Calculated properties

HSE06 on r²SCAN geometries predicts that an In atom (bonded to 5 O at 2.10 to 2.18 Å) in amorphous InGaZnO4 (defect-free, quenched sample 4) (remark: such values missed their lab check, which had only other elements; a learned potential made the glass) has a ¹¹⁵In C_Q of 112 MHz.